First-principles data

When the initial uptake of TaCl5 after the inhibitor (dimethylamino)trimethylsilane (100 Pa; a full layer wherever it stays) on clean (111) surface of copper in comparison with amorphous SiO2 bearing 4.1 OH per square nanometer (precursor at 10 Pa) is calculated with transition-state theory on optB88-vdW//r2SCAN+rVV10 (no better than guessing on published processes) (remark: r2SCAN+rVV10 missed its lab check on sticking probabilities; first steps on ideal surfaces, not a film's selectivity; one patch of a glass that a learned potential made; the limits are for a further step that takes 1 s or no time; the slab has a lower form; this approach missed its lab check on selectivity), the lower limit of the common logarithm of the Cu(111)-to-SiO2 uptake-rate ratio at 250 °C is 6.7 and the upper limit of the log10 uptake-rate ratio Cu(111)/SiO2 at 250 °C is 11.5.

When the gas-phase dissociative ionization e⁻ + ZnMe2(py) → ZnMe(py)⁺ + CH3 + 2 e⁻ (py: pyridine) is calculated with PBE0-D3(BJ)//ωB97X-D3(BJ) (remark: not checked against measurements), the thermochemical threshold at 0 K is 7.63 eV.

When HfCp(NMe2)3 adsorbed on hydroxylated monoclinic HfO2(-111), with 2.3 terminal OH and 2.3 bridging OH per nm² (coverage 0.76 per nm², intact) is calculated with rev-vdW-DF2//r2SCAN+rVV10 (remark: not checked against measurements), the adsorbate binding energy Eb (more negative = stronger binding) is -0.99 eV.

We ran r2SCAN on HSE06 geometries on substitutional Co on the Si site in 4H-SiC (4H polytype, charge -2, spin 3/2, on the hexagonal site of Si, about C3v symmetry, nucleus: Si with 4 C at 1.82 to 1.91 Å, 3.07 Å from the atom with the most spin, mean of 3 alike) and found that its Voronoi spin population of the atom is 0.012 electrons.

We ran r2SCAN+rVV10 on a neutral Si atom on Ga's site in adsorbate-free GaAs(001) with the c(4×4)α structure (1.28 nm² cell) (remark: the reference has a trapped carrier, so it depends on that one's depth) and found that its average Si–host bond length in the topmost atomic layer is 2.40 Å, its mean distance from Si in the third atomic layer to its bonded host neighbours is 2.39 Å, its mean length of the Si atom's bonds to the host (in the fifth atomic layer) is 2.38 Å, its mean length of the Si atom's bonds to the host (in the seventh atomic layer) is 2.38 Å and its mean length of the Si atom's bonds to the host (in the ninth atomic layer) is 2.39 Å.

When O-deficient orthorhombic Pca2_1 HfO2 with uncompensated vacancies on 3.12% of the O sites ((111) film at -2% biaxial strain, Hf32O62 cell, lowest unconstrained path found for polarization reversal in 32 formula units) is calculated with HSE06 on r2SCAN+rVV10 geometries (remark: not checked against measurements; a path that begins at a vacancy wasn't tried), the ΔEsw (switching barrier) is 27.5 meV per formula unit.

When the reaction O2* → 2 O* on Ru(0001) precovered with 2.9 tmm per nm² (1.02 nm² cell, tmm: trimethylenemethane) is calculated with r2SCAN+rVV10//rev-vdW-DF2 (remark: the same calculation in rev-vdW-DF2 missed its lab check on clean surfaces' barriers; no saddle, as the path falls straight to the products; the top lies below the separated reactants or products), the energy of the highest point on the proposed reaction path with respect to the isolated adsorbed products is 3.66 eV.

We ran PBE0-D3(BJ) on the gas-phase reaction CrO2Cl2 + NH3 → CrO2Cl(NH2) + HCl (remark: not checked against measurements; the barrier from the reactants' complex may be much higher) and found that its enthalpy of activation at 298 K (one step, relative to separated reactants) is 65.6 kJ/mol and its activation entropy ΔS‡ at 298 K and 1 bar, elementary step, referenced to the isolated reactants is -139 J/(mol K).

When the (111) facet of TaC (tantalum carbide) (space group Fm-3m, cubic) (15.5 Å slab, with a stepped cut in a cell of 6.31 × 6.31 Å at 60°, on one of the slab's two faces, for the C atom 0.95 Å below the outermost atom) is calculated with r2SCAN meta-GGA, the partial charge from Bader analysis is -1.61 e and the shortest C-Ta interatomic distance is 1.977 Å.

We ran transition-state theory on HSE06-D3(BJ)//r2SCAN+rVV10 on the reaction O-H* + MoCl5 → O-MoCl4* + HCl at a full inhibitor layer of butylsilane (bound by SiH3(nBu) + H* → SiC4H11* + H2; 2.7 per nm²) on a-Al2O3 with a surface OH coverage of 7.2 per nm² (1.11 nm² cell, gas at 10 Pa) (remark: not checked against measurements; an unconfirmed saddle; one patch of a glass that a learned potential made; the separated products may be too high; the slab has a lower form; with estimated vibrations) and found that its log10 of the net rate per site in s⁻¹ at 250 °C, for this reaction in the absence of competing ones is -3.2, its log10 of the net rate per site in s⁻¹ at 400 °C, for this reaction in the absence of competing ones is -3.0 and its log10 of the net rate per site in s⁻¹ at 550 °C, for this reaction in the absence of competing ones is -2.9.

When the gas-phase dissociative electron attachment e⁻ + ZrCpH2 → ZrH2 + Cp⁻ is calculated with PBE0-D3(BJ)//ωB97X-D3(BJ) (remark: not checked against measurements), the thermochemical threshold at 0 K is 2.86 eV.

We ran rev-vdW-DF2//r2SCAN+rVV10 on SiH3(NMe2) adsorbed on fluorinated bixbyite In2O3(111), with 3.4 bridging F per nm² (coverage 0.56 per nm², reacted: split into SiC2H8N (on In and O) and H (on O), 1 Si-H bond opened) (remark: not checked against measurements; electrons probably enter the slab's conduction band, so it's sensitive to the cell and method; other products may be lower) and found that its reactive adsorption energy from the gas (negative if exothermic) is -2.01 eV.